formula & symmetry & functional & result \\
\hline
Mn3LuB2 (30-31) & P6/mmm, No. 191 & r2SCAN & work function 3.8 eV \\
CdZn2Se3 & Cc & r2SCAN & lattice thermal conductivity along a at 300 K by the Boltzmann equation in r2SCAN 6.56 W/(m K); lattice thermal conductivity along b at 300 K by the Boltzmann equation in r2SCAN 5.72 W/(m K); lattice thermal conductivity along c at 300 K by the Boltzmann equation in r2SCAN 6.23 W/(m K); free path beyond which half of the heat is carried at 300 K by the Boltzmann equation in r2SCAN 159.2 nm; mean lattice thermal conductivity with one isotope of each element at 300 K by the Boltzmann equation in r2SCAN 6.29 W/(m K); share of the heat-carrying phonons' scattering that is by four-phonon collisions at 300 K by the Boltzmann equation in r2SCAN 13.8 % \\